{"compound": "ZnS", "system": "slab model of the (10-10) surface, about 10 Å thick, with Te for the outermost S", "method": "HSE", "ionization potential [eV]": 4.8}
{"compound": "ordered Si0.5Sn0.5", "space_group": "P3m1", "system": "neutral Si-on-Sn antisite, 36-atom cell, Si-rich", "method": "GGA-PBE", "remark": "doubtful", "defect formation energy [eV]": 0.4}